Computed values

Calculations on F atom transfer from adsorbed SiClF to the Si-terminated TaSi2(10-12) surface, leaving SiCl* with optB88-vdW//rev-vdW-DF2 (remark: the same calculation in rev-vdW-DF2 missed its lab check; the surface itself rearranges) yield an activation energy (E_a) relative to the adsorbed reactant state of 0.38 eV.